Computed values

Within r2SCAN+rVV10, GaN(10-10), with one F on each top Ga and one H on each top N, after adsorbing 6.1 HF per nm² (0.99 nm² cell) (remark: a rebuilt layer, which a real surface needn't reach; from a provisional projection) is found to have a mean ICOHP of the intact Ga–N back bonds before modification, for surface Ga bonded to 1 F of the added atoms of -5.58 eV and an average Ga-N back-bond ICOHP after surface modification (unbroken bonds, surface Ga with 1 added F) of -4.85 eV. O-covered cubic TaN(100) at a coverage of 7.8 O atoms/nm², starting from the clean surface (0.77 nm² supercell) was studied in r2SCAN+rVV10 (remark: a rebuilt layer, which a real surface needn't reach; from a provisional projection; r2SCAN+rVV10's magnetism here may be an artefact; the starting surface has a lower form), where its mean ICOHP of the intact Ta–N back bonds before modification, for surface Ta bonded to 1 O of the added atoms equals -4.08 eV and its average Ta-N back-bond ICOHP after surface modification (unbroken bonds, surface Ta with 1 added O) equals -4.11 eV.